At the DFT-r2SCAN level, ScZr$_{2}$Ni$_{9}$ intermetallic (P6$_{3}$/mmc, hexagonal) shows a volume of 12.7 Å³/atom.
According to DFT-r2SCAN, LiB$_{2}$O$_{2}$N (Cc, monoclinic) has a volume of 6.7 Å³/atom.